Simulation summary

| Crystal | Symmetry | Method | Result |
|---|---|---|---|
| BeCl4Cu2 | I-42m | GFN1-xTB (tight binding) | arithmetic mean of the Voigt and Reuss shear moduli 10.03 GPa; polycrystalline Young's modulus (Hill) 27.41 GPa; elastic modulus C11 40.85 GPa; elastic modulus C12 27.18 GPa; elastic modulus C13 31.76 GPa |
| Ta2V2GeSi | P4mm | PET-MAD-S 1.6 (machine-learned potential) | arithmetic mean of the Voigt and Reuss shear moduli 71.89 GPa; polycrystalline Young's modulus (Hill) 191.1 GPa; elastic modulus C11 241.2 GPa; elastic modulus C12 219.8 GPa; elastic modulus C13 98.70 GPa; elastic modulus C33 359.5 GPa |
| B2CoLa2NiRh4 | I4/mmm | SevenNet-l3i5 (machine-learned potential) | arithmetic mean of the Voigt and Reuss shear moduli 33.33 GPa; polycrystalline Young's modulus (Hill) 93.05 GPa; elastic modulus C11 180.0 GPa; elastic modulus C12 142.5 GPa; elastic modulus C13 115.0 GPa; elastic modulus C33 240.5 GPa |
| La6MoO12 | R-3 | MACE-MPA-0 (machine-learned potential) | arithmetic mean of the Voigt and Reuss shear moduli 47.23 GPa; polycrystalline Young's modulus (Hill) 125.0 GPa; elastic modulus C11 177.6 GPa; elastic modulus C12 94.58 GPa; elastic modulus C13 80.59 GPa; elastic modulus C33 190.1 GPa |
| AlCSiY2 | P4/mmm | PET-OMat-S (machine-learned potential) | arithmetic mean of the Voigt and Reuss shear moduli 53.28 GPa; polycrystalline Young's modulus (Hill) 134.3 GPa; elastic modulus C11 183.8 GPa; elastic modulus C12 36.31 GPa; elastic modulus C13 52.94 GPa; elastic modulus C33 189.2 GPa |
| CLaMgTi2 | P4/mmm | PET-OMat-S (machine-learned potential) | arithmetic mean of the Voigt and Reuss shear moduli 37.54 GPa; polycrystalline Young's modulus (Hill) 97.44 GPa; elastic modulus C11 149.3 GPa; elastic modulus C12 76.58 GPa; elastic modulus C13 23.87 GPa; elastic modulus C33 176.7 GPa |
| AlLa2O6Y | R-3 | PET-OMAD-S (machine-learned potential) | arithmetic mean of the Voigt and Reuss shear moduli 55.15 GPa; polycrystalline Young's modulus (Hill) 146.2 GPa; elastic modulus C11 215.9 GPa; elastic modulus C12 112.8 GPa; elastic modulus C13 98.72 GPa; elastic modulus C33 205.2 GPa |
| NbO4Y | P2/c | MACE-MPA-0+D3(BJ) (machine-learned potential) | arithmetic mean of the Voigt and Reuss shear moduli 62.75 GPa; polycrystalline Young's modulus (Hill) 165.4 GPa; isotropic Poisson ratio (VRH) 0.318; longitudinal sound speed in the polycrystalline material 6.560 km s⁻¹; transverse elastic wave velocity in the polycrystal 3.391 km s⁻¹; Θ_D (elastic) 487.5 K |
| Cr2MnTe4 | P-1 | PET-OMat-S (machine-learned potential) | arithmetic mean of the Voigt and Reuss shear moduli 25.91 GPa; polycrystalline Young's modulus (Hill) 64.71 GPa; highest phonon frequency at q = 0 for the cell used in the calculation 216.9 cm-1; isotropic Poisson ratio (VRH) 0.249; longitudinal sound speed in the polycrystalline material 3.490 km s⁻¹; transverse elastic wave velocity in the polycrystal 2.018 km s⁻¹ |
| Nb4Pt | Fmmm | PET-OMAD-S (machine-learned potential) | arithmetic mean of the Voigt and Reuss shear moduli 48.03 GPa; polycrystalline Young's modulus (Hill) 132.1 GPa; isotropic Poisson ratio (VRH) 0.375; longitudinal sound speed in the polycrystalline material 4.654 km s⁻¹; transverse elastic wave velocity in the polycrystal 2.081 km s⁻¹; Θ_D (elastic) 272.0 K |
| HfMoPdTi | P4mm | PET-OMat-S (machine-learned potential) | arithmetic mean of the Voigt and Reuss shear moduli 49.63 GPa; polycrystalline Young's modulus (Hill) 134.4 GPa; elastic modulus C11 224.9 GPa; elastic modulus C12 136.1 GPa; elastic modulus C13 104.8 GPa; elastic modulus C33 240.9 GPa |
| Ba2In2O5 | C2/m | SevenNet-l3i5 (machine-learned potential) | arithmetic mean of the Voigt and Reuss shear moduli 32.61 GPa; polycrystalline Young's modulus (Hill) 84.19 GPa; isotropic Poisson ratio (VRH) 0.291; longitudinal sound speed in the polycrystalline material 4.308 km s⁻¹; transverse elastic wave velocity in the polycrystal 2.340 km s⁻¹; Θ_D (elastic) 296.0 K |
| Nb2Ta3 | C2/m | PET-OMat-S (machine-learned potential) | arithmetic mean of the Voigt and Reuss shear moduli 25.80 GPa; polycrystalline Young's modulus (Hill) 73.83 GPa; isotropic Poisson ratio (VRH) 0.431; longitudinal sound speed in the polycrystalline material 4.005 km s⁻¹; transverse elastic wave velocity in the polycrystal 1.397 km s⁻¹; Θ_D (elastic) 179.4 K |
| CsSr2O6I | R3 | DFT (r2SCAN) | arithmetic mean of the Voigt and Reuss shear moduli 21.91 GPa; polycrystalline Young's modulus (Hill) 58.94 GPa; elastic modulus C11 105.1 GPa; elastic modulus C12 50.56 GPa; elastic modulus C13 47.43 GPa; elastic modulus C33 77.97 GPa |
| Zn4CdS2Te3 | Cm | PET-MAD-S 1.6 (machine-learned potential) | arithmetic mean of the Voigt and Reuss shear moduli 24.54 GPa; polycrystalline Young's modulus (Hill) 63.69 GPa; highest phonon frequency at q = 0 for the cell used in the calculation 301.1 cm-1; ΔH_mix relative to Cd5S2Te3 (Imm2) and Zn5S2Te3 (Imm2) -2.270 meV/atom; isotropic Poisson ratio (VRH) 0.298; longitudinal sound speed in the polycrystalline material 4.022 km s⁻¹ |
| HfO6Sc2Sr | P-3m1 | PET-OMat-S (machine-learned potential) | arithmetic mean of the Voigt and Reuss shear moduli 51.49 GPa; polycrystalline Young's modulus (Hill) 137.8 GPa; elastic modulus C11 199.0 GPa; elastic modulus C12 99.17 GPa; elastic modulus C13 111.0 GPa; elastic modulus C33 241.3 GPa |
| Ti4GaN2S | P-6m2 | MACE-MPA-0 (machine-learned potential) | arithmetic mean of the Voigt and Reuss shear moduli 108.8 GPa; polycrystalline Young's modulus (Hill) 268.6 GPa; elastic modulus C11 303.3 GPa; elastic modulus C12 85.23 GPa; elastic modulus C13 110.9 GPa; elastic modulus C33 301.0 GPa |
| AgAuPd2 | P2/m | SevenNet-0 (machine-learned potential) | arithmetic mean of the Voigt and Reuss shear moduli 24.44 GPa; polycrystalline Young's modulus (Hill) 69.00 GPa; isotropic Poisson ratio (VRH) 0.411; longitudinal sound speed in the polycrystalline material 3.553 km s⁻¹; transverse elastic wave velocity in the polycrystal 1.378 km s⁻¹; Θ_D (elastic) 182.0 K |
| CNb3 | Cmcm | PET-OMat-S (machine-learned potential) | arithmetic mean of the Voigt and Reuss shear moduli 81.45 GPa; polycrystalline Young's modulus (Hill) 217.3 GPa; isotropic Poisson ratio (VRH) 0.334; longitudinal sound speed in the polycrystalline material 6.308 km s⁻¹; transverse elastic wave velocity in the polycrystal 3.148 km s⁻¹; Θ_D (elastic) 429.4 K |
| Zn3Hg3Se5Te | P3m1 | DFT-PBEsol | arithmetic mean of the Voigt and Reuss shear moduli 18.18 GPa; polycrystalline Young's modulus (Hill) 49.00 GPa; elastic modulus C11 78.22 GPa; elastic modulus C12 38.47 GPa; elastic modulus C13 38.23 GPa; elastic modulus C33 97.60 GPa |
| SrCaAuBi | F-43m | PET-OMAD-S (machine-learned potential) | arithmetic mean of the Voigt and Reuss shear moduli 20.18 GPa; polycrystalline Young's modulus (Hill) 52.27 GPa; elastic modulus C11 83.36 GPa; elastic modulus C12 22.02 GPa; elastic modulus C44 15.16 GPa; isotropic Poisson ratio (VRH) 0.295 |
| Mg4HfGeO8 | F-43m | DFT-PBEsol | arithmetic mean of the Voigt and Reuss shear moduli 72.77 GPa; polycrystalline Young's modulus (Hill) 188.8 GPa; elastic modulus C11 230.3 GPa; elastic modulus C12 117.3 GPa; elastic modulus C44 86.23 GPa |
| CdO6SeZr | P312 | MACE-MPA-0 (machine-learned potential) | arithmetic mean of the Voigt and Reuss shear moduli 31.88 GPa; polycrystalline Young's modulus (Hill) 85.93 GPa; elastic modulus C11 196.4 GPa; elastic modulus C12 107.2 GPa; elastic modulus C13 49.53 GPa; elastic modulus C33 107.8 GPa |
| IrMo4Pt3 | Cmm2 | PET-OMat-S (machine-learned potential) | arithmetic mean of the Voigt and Reuss shear moduli 144.2 GPa; polycrystalline Young's modulus (Hill) 367.2 GPa; isotropic Poisson ratio (VRH) 0.273; longitudinal sound speed in the polycrystalline material 5.403 km s⁻¹; transverse elastic wave velocity in the polycrystal 3.020 km s⁻¹; Θ_D (elastic) 403.7 K |